First-principles data

G0W0@ωB97X-D3(BJ)//ωB97X-D3(BJ) run on gaseous Ir(thd)(CO)2, name: dicarbonyl(2,2,6,6-tetramethyl-3,5-heptanedionato)iridium (remark: not checked against measurements) finished: IE of occupied level 1, numbered from the top with degenerate levels merged = 8.1 eV, IE of occupied level 2, numbered from the top with degenerate levels merged = 8.5 eV, IE of occupied level 3, numbered from the top with degenerate levels merged = 8.9 eV, IE of occupied level 4, numbered from the top with degenerate levels merged = 9.6 eV, IE of occupied level 5, numbered from the top with degenerate levels merged = 9.6 eV, IE of occupied level 6, numbered from the top with degenerate levels merged = 10.1 eV
PBEsol on HSE06 geometries run on GaN, (Fᵢ + Mn_{Ga}) complex, charge 0, spin 3/2, about Cs symmetry, nucleus: Ga with 4 N at 1.93 to 1.94 Å, 3.26 Å from the atom with the most spin, mean of 2 alike (remark: the isotropic part lacks core polarization) finished: isotropic hyperfine parameter a(⁶⁹Ga) = 27.3 MHz, Ga-69 dipolar hyperfine constant A_dip (A∥ = A_iso + 2A_dip) = 1.90 MHz
harmonic transition-state theory on optB88-vdW//rev-vdW-DF2 run on *CH₃CH₂I → *C₂H₅ + *I on (CH₃)₃CN*-precovered Mo(110), 2.9 (CH₃)₃CN* nm⁻², 1.75 nm² cell (remark: the same calculation in rev-vdW-DF2 missed its lab check on clean surfaces' barriers) finished: 200 °C forward rate constant, log10(k/s⁻¹) = 9.6, 300 °C forward rate constant, log10(k/s⁻¹) = 10.1, 400 °C forward rate constant, log10(k/s⁻¹) = 10.5, log₁₀(k_−1/s⁻¹), reverse step, per site with θ = 1 for each reacting adsorbate, T = 300 °C = -5.8
DD-PBE0 on HSE06 geometries run on alpha-quartz SiO₂, (Naᵢ + Sn_{Si}) complex, charge 0, spin 1/2, about C1 symmetry, nucleus: O with 1 Si at 1.60 Å, 1 Sn at 2.05 Å and 1 Na at 2.42 Å, 2.05 Å from the atom with the most spin finished: Fermi contact hyperfine coupling a_iso of ¹⁷O = -104 MHz, electron–nuclear dipolar coupling constant T for ¹⁷O (A∥ = A_iso + 2T) = -27.3 MHz, ¹⁷O quadrupolar coupling constant C_Q = 4.07 MHz, ∫(ρ↑ − ρ↓) dV over the atom's Voronoi cell = 0.162 electrons
DFT (PBEsol) run on Rh [Fm-3m, cubic], [1-12]-oriented step edge on the (110) face, unreconstructed, one layer high, from the vicinal (11 9 -1) surface with terraces 10.9 Å wide, mean over the Rh atoms with 7 neighbours within 3.20 Å finished: z − z_bulk (z along the outward normal of the vicinal surface) = -0.12 Å, average relative bond-length change Δd/d_bulk = -2.1 %, ε_d − E_F (occupied states only) = -2.39 eV
PBEsol ΔSCF on r2SCAN+rVV10 geometries run on uncovered (111) face of Y₂O₃ in its bixbyite form, C atom (bonded to H and 2 O, and to O of the surface) of intact adsorbed HCOOH, coverage 0.52 per nm² (remark: its lab check passed, but had no case like this; at best metastable, as a reacted form is lower) finished: C 1s BE (vs. E_vac of the adsorbate-free surface, one-point calibration to experiment) = 293.32 eV
r2SCAN+rVV10 run on Ge(100)-(2×1), with one H on each dimer atom, reaction Ge-H* + Ti(OiPr)4 → Ge-OiPr* + TiH(OiPr)3 (ligand's swap with surface hydrogen), 1.28 nm² cell (remark: not checked against measurements) finished: binding energy before reaction (negative if bound) = -0.78 eV, energy of reaction between isolated reactants and isolated products = 1.35 eV, best-site reaction energy including product desorption, from separated reactants to separated products (best of the sites found) = 1.24 eV, ΔE_rxn from the separated reactants to the adsorbed products, prior to desorption = 0.39 eV, energy required to desorb the gaseous product = 0.96 eV
ωB97X-D3(BJ) run on the gas-phase insertion SnCl2 + SiF2 → Sn(SiClF2)Cl finished: Hirshfeld charge of the tin atom in the product = 0.38 e, Hirshfeld charge of the silicon atom in the product = 0.33 e